Simulation summary

Pt2S3Se, Te substituting for S (site 1 of 3) in a sheet, 16.7% Te
functional: HSE06
unit-cell edge length a: 3.611 Å
lattice constant b: 12.52 Å
thickness excluding van der Waals radii: 2.763 Å
⟨d$_{NN}$⟩ (dopant site, 3-fold coordination): 2.615 Å
relative change in area per atom: 3.087 %

SnGe$_{9}$Si$_{2}$ (Cm, No. 8), germanium-site bismuth (site 4 of 9), on 1 of 27 sublattice sites
functional: r2SCAN
unit-cell edge length a: 13.46 Å
lattice constant b: 4.079 Å
cell length c: 11.49 Å
⟨d$_{NN}$⟩ (dopant site, 4-fold coordination): 2.705 Å
volumetric strain based on volume per atom: 2.378 %